Simulation summary

At the HISS level, an O vacancy with added F near the interface of amorphous Al2O3 on amorphous InGaZnO4 (2.0 Å into the amorphous Al2O3 from interface 1) (remark: one site in one model; not checked against measurements) shows a binding energy Eb referenced to an isolated F atom, positive for a bound state, with the defect charge unchanged at +1 of 7.10 eV.